According to r2SCAN, an O atom (bonded to 1 Ga and 2 Zn; 2.41 Å from the defect) at an O vacancy (charge 0; the missing O was bonded to 2 Ga and 2 Zn; nearest metals Ga at 1.6 Å, Ga at 1.8 Å, Zn at 2.5 Å, Zn at 2.6 Å and Zn at 2.8 Å) in a-Ga-Zn-O (cation ratio Ga:Zn = 2:1) (remark: not checked against measurements; a learned potential made the glass; with the core hole its sign may differ) has an initial-state chemical shift of the O 1s binding energy from its mean in the defect-free film of 0.02 eV and an O 1s binding energy shift without final-state effects, relative to the same atom in the absence of the defect of 0.46 eV.